Calculated properties

- LuLaB$_{2}$O$_{6}$ (P2$_{1}$/c), (21$\bar{1}$) surface plane: r2SCAN surface energy 0.91 J/m^2
- CaEu2Ag2 (P4/mbm): r2SCAN total magnetic moment per atom 0.00 Bohr magnetons per atom
- Sb3AsTe2 (P-3m1): r2SCAN+D4 V/N 30.3 A^3/atom
- Co5Au2Al6 (I4/mmm): r2SCAN volumetric mass density 8.64 g/cc, signed distance to the hull of all other phases (positive above) 22 meV per atom, cohesive energy E$_{c}$ 4.47 eV atom⁻¹, total DOS at the Fermi energy 0.27 per eV per atom
- InLa$_{4}$KTe$_{4}$ (P2/m): r2SCAN+rVV10 volumetric mass density 5.63 g/cc, signed distance to the hull of all other phases (positive above) 48 meV per atom, cohesive energy E$_{c}$ 4.58 eV atom⁻¹, total DOS at the Fermi energy 0.24 per eV per atom
- 2H-NbTe$_{2}$: rev-vdW-DF2 total magnetic moment per atom 0.00 Bohr magnetons per atom
- Cu$_{3}$AgI$_{4}$ (I$\bar{4}$2m): HSE06 calculated band gap 2.52 eV
- Ti$_{21}$Y$_{6}$C$_{26}$ (Fm$\bar{3}$m), (100) surface plane: r2SCAN surface energy 1.26 J/m^2
- MoCdSr$_{2}$O$_{6}$ (P2$_{1}$/c): r2SCAN total magnetic moment per atom 0.00 Bohr magnetons per atom
- Ga$_{2}$MgTe$_{4}$ (Pc): r2SCAN+rVV10 V/N 31.9 A^3/atom
- V$_{4}$AlMg$_{4}$LiO$_{10}$ (P$\bar{1}$), neutral vacancy on the vanadium sublattice (v$_{V}$), V-rich: r2SCAN+U formation energy E$_{f}$ 0.59 eV
- Hg$_{4}$Rh (Im$\bar{3}$m): r2SCAN+rVV10 K$_{0}$ 79 GPa
- ZrCuRbS$_{3}$ (P2$_{1}$/m), (001) surface plane: r2SCAN surface energy 0.33 J/m^2
- AlMgSbSe (R3m): r2SCAN+rVV10 volumetric mass density 3.75 g/cc, signed distance to the hull of all other phases (positive above) 61 meV per atom, cohesive energy E$_{c}$ 3.56 eV atom⁻¹
- La$_{5}$BaTe$_{6}$ (P4/nmm): r2SCAN+rVV10 ΔE$_{f}$ -1.86 eV atom⁻¹
- chalcopyrite-type LiPN$_{2}$, (100) surface plane: r2SCAN+rVV10 surface energy 2.55 J/m^2
- Ga$_{4}$Hf$_{2}$Mg$_{2}$Sc$_{5}$B$_{16}$ (P$\bar{6}$m2): r2SCAN ΔE$_{f}$ -0.71 eV atom⁻¹
- Mg8Zn3GaSe12 (Cm), (010) surface: r2SCAN surface energy 0.46 J/m^2
- Cu$_{2}$SrO$_{4}$ (Fmmm), (011) surface plane: the study of adsorption in HSE06+D4 (starting from r2SCAN's structures) OH adsorption energy (HSE06+D4) 2.04 eV
- BeMgTe$_{2}$ (I$\bar{4}$2d): r2SCAN total magnetic moment per atom 0.00 Bohr magnetons per atom
- thiogallate-type Al$_{2}$CdS$_{4}$, (100) surface plane: r2SCAN+rVV10 VBM depth below vacuum 6.65 eV
- Cu$_{2}$Ba$_{4}$OSe$_{2}$F$_{4}$ (P$\bar{4}$m2): r2SCAN volumetric mass density 5.55 g/cc, signed distance to the hull of all other phases (positive above) 83 meV per atom, cohesive energy E$_{c}$ 4.83 eV atom⁻¹
- Zn$_{3}$Ba$_{5}$O (P4/nmm), (001) surface plane: r2SCAN adsorption energy of intact NH$_{3}$ (r²SCAN) -0.52 eV
- TaSeS2 (P21/m): r2SCAN+D4 calculated band gap 0.00 eV